Computed values

Crystal & Symmetry & Theory & Calculated energy gap [eV] \\
\hline
Mn13Ge2I24 & No. 2 & r2SCAN+U+rVV10 & 1.2 \\